At the B2GP-PLYP-D3(BJ)//ωB97X-D3(BJ) level, the gas-phase dissociative electron attachment e⁻ + VO(OiPr) → VO⁻ + OiPr (remark: not checked against measurements; spin-contaminated) shows a thermodynamic threshold (T = 0 K) of 3.12 eV.

According to PBE0-D3(BJ)//ωB97X-D3(BJ), the gas-phase dissociative electron attachment e⁻ + AsCl2(OEt) → AsCl2⁻ + OEt (remark: not checked against measurements; a ground state's spin is unsure; a structure keeps a stray imaginary mode) has a thermodynamic threshold (T = 0 K) of 1.33 eV.

According to r2SCAN-D4//ωB97X-D3(BJ), the gas-phase ion-pair formation e⁻ + InCl2(dmae) → InCl(dmae)⁺ + Cl⁻ + e⁻ (dmae: 2-dimethylaminoethoxo) (remark: not checked against measurements) has a thermodynamic threshold (T = 0 K) of 6.99 eV.

At the r2SCAN-D4//ωB97X-D3(BJ) level, the gas-phase dissociative ionization e⁻ + GeH2(OMe2) → GeH(OMe2) + H⁺ + 2 e⁻ (remark: not checked against measurements) shows a thermodynamic threshold (T = 0 K) of 16.53 eV.

At the ωB97M-V//ωB97X-D3(BJ) level, the gas-phase ion-pair formation e⁻ + BCl(OtBu) → BCl⁻ + OtBu⁺ (rearranged) + e⁻ (remark: not checked against measurements) shows a thermodynamic threshold (T = 0 K) of 10.07 eV.

At the CCSD(T)//ωB97X-D3(BJ) level, the electron-induced heterolytic cleavage TaCl3I → TaCl2I⁺ + Cl⁻ in the gas phase (remark: not checked against measurements) shows a thermodynamic threshold (T = 0 K) of 8.15 eV.

According to B2GP-PLYP-D3(BJ)//ωB97X-D3(BJ), the gas-phase dissociative ionization e⁻ + SeH(vinyl) → SeH⁺ + C2H3 + 2 e⁻ (remark: not checked against measurements) has a thermodynamic threshold (T = 0 K) of 12.79 eV.

According to B2GP-PLYP-D3(BJ)//ωB97X-D3(BJ), the gas-phase dissociative electron attachment e⁻ + PMe2(OSiMe3) → PMe2 + OSiMe3⁻ (remark: not checked against measurements) has a thermodynamic threshold (T = 0 K) of 1.35 eV.

At the ωB97M-V//ωB97X-D3(BJ) level, the gas-phase dissociative ionization e⁻ + InMe2(SH) → InMe(SH) + CH3⁺ + 2 e⁻ (remark: not checked against measurements) shows a thermodynamic threshold (T = 0 K) of 12.45 eV.

At the PBE0-D3(BJ)//ωB97X-D3(BJ) level, the gas-phase dissociative electron attachment e⁻ + GaMe(NMe2)2 → GaMe(NMe2)⁻ + NMe2 (remark: not checked against measurements) shows a thermodynamic threshold (T = 0 K) of 1.86 eV.

At the ωB97M-V//ωB97X-D3(BJ) level, the gas-phase dissociative ionization e⁻ + Mo(PhEt)(CO)2 → Mo(PhEt)(CO) + CO⁺ + 2 e⁻ (PhEt: ethylbenzene) (remark: not checked against measurements) shows a thermodynamic threshold (T = 0 K) of 16.09 eV.

According to CCSD(T)//ωB97X-D3(BJ), the reaction ZnCl(OH)(g) + e⁻ → ZnCl⁺(g) + OH⁻(g) + e⁻ (remark: not checked against measurements) has a thermodynamic threshold (T = 0 K) of 11.38 eV.

At the B2GP-PLYP-D3(BJ)//ωB97X-D3(BJ) level, the gas-phase ion-pair formation e⁻ + Nb(SiH3)Cl4 → NbCl4⁻ + SiH3⁺ + e⁻ (remark: not checked against measurements) shows a thermodynamic threshold (T = 0 K) of 7.07 eV.

According to ωB97M-V//ωB97X-D3(BJ), the gas-phase dissociative ionization e⁻ + Ni(CO)(PMe3) → Ni(PMe3) + CO⁺ + 2 e⁻ (remark: not checked against measurements; a ground state's spin is unsure) has a thermodynamic threshold (T = 0 K) of 16.22 eV.

At the PBE0-D3(BJ)//ωB97X-D3(BJ) level, the gas-phase dissociative electron attachment e⁻ + TMCTS → C3H13O4Si4 (SMILES C[SiH]1O[SiH]O[SiH](C)O[SiH](C)O1) + CH3⁻ (parent molecule: 2,4,6,8-tetramethylcyclotetrasiloxane) (remark: not checked against measurements) shows a thermodynamic threshold (T = 0 K) of 3.98 eV.

According to ωB97M-V//ωB97X-D3(BJ), the gas-phase dissociative ionization e⁻ + GaMe2(CH2tBu) → GaMe2 + CH2tBu⁺ (rearranged) + 2 e⁻ (remark: not checked against measurements) has a thermodynamic threshold (T = 0 K) of 9.49 eV.

At the B2GP-PLYP-D3(BJ)//ωB97X-D3(BJ) level, the gas-phase dissociative ionization e⁻ + Rh(iPr-amd)(CO)2 → Rh(iPr-amd)(CO)⁺ + CO + 2 e⁻ (iPr-amd: N,N'-diisopropylacetamidinato) (remark: not checked against measurements) shows a thermodynamic threshold (T = 0 K) of 9.28 eV.

According to B2GP-PLYP-D3(BJ)//ωB97X-D3(BJ), the gas-phase dissociative ionization e⁻ + NClBr2 → NBr2⁺ + Cl + 2 e⁻ (remark: not checked against measurements) has a thermodynamic threshold (T = 0 K) of 11.02 eV.

According to B2GP-PLYP-D3(BJ)//ωB97X-D3(BJ), the gas-phase dissociative ionization e⁻ + W(NtBu)(NMe2) → W(NtBu)⁺ + NMe2 + 2 e⁻ (remark: not checked against measurements; a ground state's spin is unsure) has a thermodynamic threshold (T = 0 K) of 10.12 eV.

According to CCSD(T)//ωB97X-D3(BJ), the electron-induced heterolytic cleavage MnI(CO) → Mn(CO)⁺ + I⁻ in the gas phase (remark: not checked against measurements; spin-contaminated) has a thermodynamic threshold (T = 0 K) of 6.54 eV.

At the PBE0-D3(BJ)//ωB97X-D3(BJ) level, the gas-phase dissociative electron attachment e⁻ + TeMeCl → TeMe⁻ + Cl (remark: not checked against measurements) shows a thermodynamic threshold (T = 0 K) of 1.04 eV.

At the B2GP-PLYP-D3(BJ)//ωB97X-D3(BJ) level, the NH2⁺ + Ge(NH2) + 2e⁻ fragmentation channel of gas-phase Ge(NH2)2 under electron impact (remark: not checked against measurements) shows a thermodynamic threshold (T = 0 K) of 14.67 eV.

At the B2GP-PLYP-D3(BJ)//ωB97X-D3(BJ) level, the gas-phase dissociative electron attachment e⁻ + ZnH(tBu) → ZnH + tBu⁻ (remark: not checked against measurements) shows a thermodynamic threshold (T = 0 K) of 2.67 eV.

According to CCSD(T)//ωB97X-D3(BJ), the gas-phase dissociative ionization e⁻ + TeOCl → TeCl⁺ + O + 2 e⁻ (remark: not checked against measurements) has a thermodynamic threshold (T = 0 K) of 12.48 eV.